Crystal, Case, Functional, Remark, "Log10 of the backward rate constant in s⁻¹ (300 °C, per site at unit coverages)"
reaction Ru(CH2CHCHCH2)(PhEt)* → Ru(CH2CHCHCH)(PhEt)* + H* on Ru(10-15), PhEt: ethylbenzene, harmonic transition-state theory on optB88-vdW//rev-vdW-DF2, "the same calculation in rev-vdW-DF2 missed its lab check on barriers; an adsorbate's ring lies on the surface, and has nearly left its metal", -6.1
reaction MoCp2Cl2* + H* → MoCp2Cl* + HCl* on Mo(110), -, harmonic transition-state theory on RPBE//rev-vdW-DF2, "an adsorbate's ring lies on the surface, and has nearly left its metal; the barrier may be far too high, as the path may not begin at the reactant's lowest pose; the path's real top is probably higher; probably too high; only an estimate, as no saddle converged", -12.1